DFT results

Q: What does DFT (PBE) give for Ta2AsP (Imm2) (uniaxial strain ε = -0.5% along [010])?
A: The a is 3.387 Å, the lattice parameter b is 3.403 Å, the lattice parameter c is 11.62 Å, the volumetric mass density is 11.60 g/cc, the mean nearest-neighbour distance is 2.561 Å and the d_min(Ta–first shell) is 2.534 Å.

Q: What does DFT (PBEsol) give for CdSrF4 (R-3m) (8 GPa)?
A: The a is 3.856 Å, the lattice parameter c is 18.81 Å, the volumetric mass density is 5.678 g/cc, the mean nearest-neighbour distance is 2.309 Å, the d_min(Sr–first shell) is 2.390 Å and the longest Sr bond length in the first coordination shell is 2.437 Å.